First-principles data

tetragonal InCu3Pd4 (I4/mmm, No. 139) by DFT-r2SCAN -> absorption of a small sphere in water (400 to 700 nm) 21 μm²/μm³, absorption of a small sphere in water (700 to 1350 nm) 5.0 μm²/μm³